Calculated properties

compound	symmetry	system	functional	remark	result
ordered Hf2Te0.5S0.5	P-6m2	ordering with P-6m2 symmetry, 0% of pairs unlike	DFT-HSE06	-	density of states within about 0.4 eV of the Fermi level 0.308 states/eV per atom
La3BiSe2 (lanthanum bismuth selenide)	P-3m1	+0.5% isotropic strain within the (0001) plane	BEEF-vdW	-	density of states within about 0.2 eV of the Fermi level 0.628 states/eV per atom; energy relative to the unstrained cell 0.282 meV/atom; mean in-plane stress, positive in tension 0.353 GPa
Co4Pt4Ni intermetallic	I4/mmm	-	EAM (force field)	-	volume 12.6 Å³/atom
WSe3O12	C2	-	DFT-r2SCAN	-	theoretical smallest direct gap 0.423 eV
ZrTi2V intermetallic	P4/mmm	-	DFT-PBEsol	-	energy of formation 0.07 eV/atom
LiAgIn2Se4 (lithium silver indium selenide)	I-4	-	HISS	-	elastic constant C13 36.89 GPa; elastic constant C33 56.83 GPa; elastic constant C44 23.57 GPa; Poisson's ratio (Hill average) 0.331; longitudinal speed of sound in a polycrystal 3.538 km/s; transverse speed of sound in a polycrystal 1.779 km/s
LaCoC2 (lanthanum cobalt carbide)	P41	keeping the LaRuC2 lattice	DFT-HSE06	-	theoretical smallest direct gap 0.635 eV
TiCr2S6 (titanium chromium sulfide)	C2/m	+1.5% uniaxial strain parallel to [010]	r2SCAN+rVV10	-	density of states within about 0.2 eV of the Fermi level 0.401 states/eV per atom; spin polarisation near the Fermi level 51.49 %; largest spin moment on one atom 2.546 μB; energy relative to the unstrained cell 1.407 meV/atom; uniaxial stress, positive in tension 1.728 GPa
BaCaSnBiO6	F-43m	-	WC	doubtful: it includes the strain energy of another functional's geometry	energy of formation -1.96 eV/atom
Cd3Zn3Se5Te	P3m1	+0.8% isotropic strain within the (0001) plane	DFT-r2SCAN	-	mean electron mass 0.11 m_e
RuRh3Al4 intermetallic	P4/mmm	-	DFT (LDA)	-	bulk modulus 229 GPa
ScBN2	P3m1	-	GW (G0W0 from r2SCAN)	-	theoretical smallest direct gap 3.068 eV
Pb2CSn	Ama2	-	MACE-MPA-0 (machine-learned potential)	-	volume 27.4 Å³/atom
In7Bi2 intermetallic	P-31m	-	DFT-HSE06	doubtful	density of states within about 0.2 eV of the Fermi level 0.434 states/eV per atom
SbAuF6	Fm-3m	-	SevenNet-l3i5 (machine-learned potential)	without LO-TO splitting	top optical phonon 569 cm-1
Mg2LaBiO6 (magnesium lanthanum bismuth oxide)	R3	ordering with R3 symmetry, 25% of pairs unlike	MACE-MPA-0 (machine-learned potential)	-	volume 13.1 Å³/atom
YCuSi (yttrium copper silicide)	P63/mmc	-	PET-OMat-S (machine-learned potential)	-	energy of formation -0.69 eV/atom
alpha-NbO2	I41/a	+2.4% [001]/[110] shear strain	MACE-MPA-0 (machine-learned potential)	-	lowest optical phonon at the zone centre (negative if imaginary) 67.87 cm⁻¹
Ta2GaC (tantalum gallium carbide)	R-3m	-	DFT-HSE06	-	density of states within about 0.2 eV of the Fermi level 0.382 states/eV per atom; mean Fermi velocity 5.980 10⁵ m/s; shear modulus (Hill average) 61.49 GPa; Young's modulus (Hill average) 166.5 GPa; elastic constant C11 347.9 GPa; elastic constant C12 114.4 GPa
BaCu2Ga2 intermetallic	P4/nmm	-	DFT-PBEsol	-	density of states within about 0.2 eV of the Fermi level 0.637 states/eV per atom
Ta4IrAg3Al4 intermetallic	Amm2	under 10 GPa pressure	DFT-r2SCAN	-	volume 15.3 Å³/atom
CaPdPO6	P312	on the lattice of BaPdPO6	DFT-r2SCAN	-	shear modulus (Hill average) 27.13 GPa; Young's modulus (Hill average) 70.04 GPa; elastic constant C11 201.2 GPa; elastic constant C12 72.65 GPa; elastic constant C13 -5.34 GPa; elastic constant C33 72.79 GPa
Fe5Mn3	I4/mmm	-	DFT-r2SCAN	-	bulk modulus 153 GPa
LiFeI4 (lithium iron iodide)	P2/m	opposite spins on successive (010) layers	optB88-vdW+SOC	doubtful: it includes the strain energy of another functional's geometry	energy relative to the ferromagnetic start -75.55 meV per Fe atom